| Crystal | System | Method | Remark | Result |
|---|---|---|---|---|
| a-InGaZnO (In:Ga:Zn = 5:1:3) | Zn atom (neighbours O at 1.95, 1.99, 2.01 and 2.01 Å; nearest metal In at 3.07 Å; 2.89 Å from the defect) at an O vacancy (charge +2; the missing O was bonded to 2 In and 1 Ga; nearest metals In at 1.4 Å, In at 2.5 Å, Zn at 2.9 Å, Ga at 3.0 Å and Zn at 3.3 Å) | HSE06 ΔSCF on r2SCAN geometries | not checked against measurements; a learned potential made the glass; includes a lasting rearrangement of the glass; without the cell's charged background, about 0.2 eV higher per unit of positive charge | core-electron binding energy shift ΔCEBE of Zn 2p from the Zn mean in the defect-free film -0.22 eV |
| nitrogen vacancy near the HfO2/GaN(0001) interface | 0.9 Å into the GaN from interface 2, the N face, (000-1), of GaN against HfO2, at a site bonded to 3 Ga + 1 Hf | DFT-r2SCAN | one site in one model; the defect moves or rebonds away from this site; includes a wider rearrangement of the stack; the same calculation in HSE06 missed its lab check | E_t − E_v (+3/-1), GaN 2.28 eV |
| rutile SnO2(110) hydroxylated to 4.7 terminal OH and 4.7 bridging OH per nm² | O atom (in CHO2; bonded to C, and to Sn of the surface) of the adsorbed product of the step OH* + HCOOH → O2CH* + H2O, coverage 0.78 per nm² | PBEsol ΔSCF on r2SCAN+rVV10 geometries | not checked against measurements; the product may have lower forms | chemical shift ΔE_b of the oxygen 1s binding energy relative to oxygen bonded to carbon in HCOOH vapour -1.60 eV |
| hydroxylated hexagonal La2O3(0001), with 10.0 OH per nm² | Si atom (in Cl5Si2; bonded to 2 Cl and Si, and to O of the surface) of the adsorbed product of the step O-H* + Si2Cl6 → O-Si(SiCl3)Cl2* + HCl (SiCl3 = trichlorosilyl), coverage 0.83 per nm² | PBEsol ΔSCF on r2SCAN+rVV10 geometries | its lab check passed, but had no case like this; one of several forms of this termination; the surface is metastable, as it has a lower form; the product may have lower forms; a little less sure, as it converged slowly | binding energy E_b of the silicon 2p3/2 level with respect to the vacuum level of the surface without adsorbates (calibrated to one measured line) 105.34 eV |